Calculated properties

Formula & Space group & System & Theory & Result \\
\hline
Cu3TaS4 & I-42m & - & PBEsol & bulk modulus 93 GPa \\
Li & Im-3m & started as I-43d & PBEsol & density of states within about 0.4 eV of the Fermi level 0.477 states/eV per atom; energy relative to the bcc structure 0.57 meV/atom \\